Simulation summary

K2LiBP2 in C2/m | AM05 | direction-averaged hole mass m_h (harmonic mean): 0.840 m0
PtS in P42/mmc, #131, Nb substituting for Pt, 1 in 16 | PBEsol+DMFT | largest long-lived d-shell local moment in the paramagnetic state: 1.236 μ_B | maximum instantaneous local moment of a d shell: 1.944 μ_B